Sr6GeO8 [Fm-3m] by r2SCAN => formation energy -2.73 eV per atom
ordered Cs₀.₇₅K₀.₂₅Au [Im3̄m] by AM05 => shear modulus (Hill average) 8.33 GPa, Young's modulus (Hill average) 20.23 GPa, highest zone-centre vibration of the computed cell 91.83 cm⁻¹, energy of mixing from CsAu and KAu in the Pm-3m structure 16.47 meV/atom, Poisson's ratio (Hill average) 0.215, longitudinal speed of sound in a polycrystal 1.800 km/s
Fe₄Pt₃Ni [P4/mmm] by PBEsol => net magnetic moment 1.60 μB per atom
ordered NbW₀.₅Mo₀.₅ [F4̄3m] by r2SCAN => density of states within about 0.4 eV of the Fermi level 0.649 states/eV per atom
Cu₃Sn [I4/mmm], Li on the Cu site (Li_Cu) (site 2 of 2), 1 in every 24 substituted by r2SCAN => lattice constant a 3.894 Å, lattice constant c 7.424 Å, mean distance from the doped site to its 12 nearest neighbours 2.733 Å, change in volume per atom 0.366 %
Zr₂CoNiSb₂ [Fdd2], Rh on the Co site (Rh_Co), 1 in every 4 substituted by r2SCAN => lattice constant a 8.659 Å, lattice constant b 8.657 Å, lattice constant c 12.24 Å, mean distance from the doped site to its 8 nearest neighbours 2.701 Å, change in volume per atom 1.593 %
Cs₂TcF₆ [P3̄m1] by PBEsol => density of states within about 0.4 eV of the Fermi level 0.932 states/eV per atom
Zr₄InGe [P4/mcc] by r2SCAN => density of states within about 0.4 eV of the Fermi level 0.846 states/eV per atom
(110) CuBiSF₂ surface [Cmcm], 14.7 Å thin film by AM05 (remark: doubtful: it includes the strain energy of another functional's geometry) => surface energy 0.43 J/m²
Mn₂IrGa [P4/mmm], Ge on the Ga site (Ge_Ga), 1 in every 8 substituted by PBEsol+DMFT (remark: not the ground state) => largest lasting moment of a d shell in the paramagnet 2.934 μB, largest instantaneous moment of a d shell 3.239 μB
(112̄0) V₂Mn₃CoSi₂ surface [R3m], 9.9 Å thin film by r2SCAN+rVV10 (remark: doubtful) => net magnetic moment 0.40 μB per atom
(001) SrCaInN surface [Cmcm], 4.9 Å thin film by r2SCAN => mean distance to the nearest neighbour 2.485 Å, distance between the film's outermost nuclei 2.841 Å, shortest distance between two atoms 2.331 Å
SrZn2InGa [I4mm] by LDA => computed band gap 0.00 eV
(110) RuPt surface [P4/mmm], 11.4 Å thin film by vdW-DF-cx => work function 5.47 eV
(112̄0) BaSr₂Ca₄ surface [P3m1], 4.0 Å thin film by PBEsol => surface energy 0.48 J/m²
Fr2WOCl5 [I4mm], F substituting for O, 1 in 4 by r2SCAN+rVV10 => substitution energy 0.25 eV
CaSc2Pd2 [P4/mbm] by HSE06 (remark: doubtful: it includes the strain energy of another functional's geometry) => formation energy -0.74 eV per atom
Au₃Cu [Pm3̄m], Ga on the Cu site (Ga_Cu), 1 in every 8 substituted by PET-MAD-S 1.6 (machine-learned potential) => substitution energy -0.13 eV
Al₁₃Ge₂P₁₀Sb₅ [C2], dopants far apart by SevenNet-l3i5 (machine-learned potential) (remark: doubtful) => interaction energy of the pair (negative for attraction) 0.042 eV
shandite-type Pd₃Pb₂Se₂, Sb on the Pb site (Sb_Pb) (6-fold site), 1 in every 8 substituted by PBEsol => substitution energy 0.33 eV
ZrTa₄Nb₃N₈ [P3m1] by TPSS (remark: doubtful) => density of states within about 0.4 eV of the Fermi level 0.246 states/eV per atom
ordered Mg₀.₁₂₅Zn₀.₈₇₅O [I4̄2m], neutral Zn-site vacancy (V_Zn) (site 2 of 3), 32-atom supercell, referenced to the pure elements by SevenNet-l3i5 (machine-learned potential) => formation energy 5.34 eV
Ta4Rh5In [P4/mmm], (110) surface, 4.1 Å film by HSE12s => density of states within about 0.2 eV of the Fermi level 0.618 states/eV per atom
Hf₃Co₄Ge₂Si₂ [Immm] by HSE12s => computed band gap 0.00 eV